Simulation summary

Q: What does PBEsol ΔSCF on r²SCAN+rVV10 geometries give for an N atom (in C8H24N4Zr; bonded to 2 C and Zr, and to Si of the surface; one of 2 alike) of reacted Zr(NMe2)4 (split into C4H12F2N2Zr (with F2 from the slab, with no bond to the surface) and 2 × C2H6N (on Si)) on fluorine-passivated Si(100)-2×1 surface with a single F on every dimer atom (θ = 0.85 nm⁻²) (remark: not checked against measurements; other products may be lower)?
A: The N 1s binding energy shift with respect to N bound to 2 C and one Zr in gas-phase TDMAZr is 1.51 eV.

Q: What does HSE06 give for O interstitial near the interface of SiO2 on the (0001) and (000-1) faces of 4H-SiC, model 3 (interface 1 of SiO2 on Si-face 4H-SiC (0001), 4.6 Å into the 4H-SiC, coordinated by 1 C and 1 Si in charge state 0 and by 3 Si in charge state -2) (remark: one site in one model; a metastable level; this method missed its lab check)?
A: The thermodynamic charge-state transition energy (-1/-2) measured from the valence band top of 4H-SiC is 2.14 eV, the -1/-2 charge-transition level with respect to the 4H-SiC CBM, positive below it is 1.00 eV, the (-1/-2) charge transition level above the a-SiO2 VBM is 4.60 eV and the trap depth below the conduction band of amorphous SiO2, -1/-2 transition is 2.87 eV.

Task: estimate the PBEsol ΔSCF on r²SCAN+rVV10 geometries result for a Zr atom (in C8H25N4Zr; bonded to 4 N, and to O of the surface) of reacted Zr(NMe2)4 (turned into C8H25N4Zr (with H from the slab, on O)) on Si0.5Ge0.5(100) with all dimers as OH–Si–Ge–H, alternating in orientation along the row (θ = 0.82 nm⁻²) (remark: not checked against measurements; one random arrangement of the alloy; other products may be lower; less sure, as electrons probably drifted into a level that the hole pulls down; less sure for a transition metal in a compound).
Answer: ΔEB(Zr 3d5/2) vs. Zr bonded to 4 N in the free Zr(NMe2)4 molecule -0.35 eV

Q: What does r²SCAN on r²SCAN+rVV10 geometries give for the reaction Se-Se + H2O → Se-OH + H-Se of one molecule with one Se-Se bond in amorphous phase of As2Se3 (at one 2.46 Å bond picked for a low transition state, with the attacked Se bonded to 1 As and 1 Se, and the leaving Se to 1 As and 1 Se at an angle of 80° to the bond) (remark: barely checked against measurements; a learned potential made the glass; probably about 0.2 eV too low, to judge by coupled cluster on molecules)?
A: The TS energy (relative to the isolated molecule and bare glass) is 1.34 eV and the E_act with respect to the molecule's most favorable state next to the bond is 1.37 eV.